| Formula | Space group | Theory | Absolute value of eQV_zz/h at the sulfur nucleus [MHz] | Highest S NQR frequency [MHz] | Main component Vzz of the EFG tensor at Cl [×10²¹ V/m²] | Asymmetry parameter of the electric field gradient at Cl | Absolute value of eQV_zz/h at the chlorine nucleus [MHz] | Highest Cl NQR frequency [MHz] |
|---|---|---|---|---|---|---|---|---|
| Cr(SO4)2Cl | C2/m | r2SCAN+U+rVV10 | 7.02 | 3.52 | 42.3 | 0.48 | 83.6 | 43.4 |